DFT results

LaHBr$_{2}$ (space group No. 194), 2D sheet, 1-layer-thick film / vdW-DF2 / theoretical band gap: 3.40 eV
BiAsSe3 (space group R3m), sheet, 2 layers / mBEEF / theoretical band gap: 0.77 eV
Rh$_{12}$ZrHfSc$_{2}$ (space group No. 139) / r2SCAN / theoretical band gap: 0.00 eV
GaCoMo(110) surface (space group No. 216), 5.9-Å-thick slab / HSE06 / theoretical band gap: 0.00 eV
CrMgRbBr$_{6}$, (11$\bar{2}$0) surface slab, ~10 Å thick, outermost Br replaced by Cl / HSE06 / theoretical band gap: 2.59 eV
Sn$_{2}$CdO$_{2}$Br$_{2}$ (space group No. 12) / HSE12s / theoretical band gap: 2.74 eV
Mn2FeB2 (space group P4/mbm), (101) surface, 6.4 Å film / PBEsol+DMFT / theoretical band gap: 0.00 eV
Mo$_{2}$Te$_{3}$Se, 2D sheet / GW (G0W0@PBE) / theoretical band gap: 1.86 eV
K3Sb2 (space group C2/c), (110) surface, 6.4 Å film / r²SCAN+rVV10 / theoretical band gap: 0.20 eV
In$_{6}$PAs$_{5}$ (space group No. 146) / r2SCAN / theoretical band gap: 0.28 eV
Mo$_{2}$WTa$_{3}$(100) surface (space group No. 65), 9.2-Å-thick slab / HSE06 / theoretical band gap: 0.00 eV
Au$_{2}$IrMg$_{3}$(110) surface (space group No. 123), 8.8-Å-thick slab / PBEsol / theoretical band gap: 0.00 eV
Pd$_{2}$Mo(0001) surface (space group No. 166), 13.5-Å-thick slab / HSE06 / theoretical band gap: 0.00 eV
Ga$_{3}$NiAg$_{2}$La$_{3}$ (space group No. 189) / r2SCAN / theoretical band gap: 0.00 eV
CaRu2C2 (space group I4/mmm), (100) surface, 3.8 Å film / HISS+SOC / theoretical band gap: 0.00 eV
KNa$_{3}$Ag$_{2}$SbBi (space group No. 6) / r2SCAN / theoretical band gap: 0.88 eV